Task: estimate the MVS result for Cr5Ge3C (space group #193).
Answer: total magnetic moment per atom 0.89 μB/atom

Task: estimate the DFT (r2SCAN) result for BaLaNiSbO6 (space group #8) (at 8 gigapascals).
Answer: total magnetic moment per atom 0.20 μB/atom